First-principles data

crystal & system & method & result \\
\hline
Pd_2 on clean RuAl(110) & lowest flat-lying form & DFT-PBEsol & shortest Pd-Pd distance within the cluster 2.86 Å; shortest distance to a surface Al atom 2.40 Å; net Bader charge on the cluster -1.45 e; net Hirshfeld spin moment on the cluster 0.0 μB; adhesion energy against the free cluster frozen in this shape (positive if bound) 7.59 eV \\
Pd6/MoS2 monolayer, freestanding, with 1 in 16 top S atoms vacant & lowest heaped or upright form & r2SCAN+rVV10 & shortest Pd-Pd distance within the cluster 2.59 Å; shortest distance to a surface S atom 2.34 Å; net Bader charge on the cluster 0.15 e; net Hirshfeld spin moment on the cluster 1.7 μB; adhesion energy against the free cluster frozen in this shape (positive if bound) 7.71 eV \\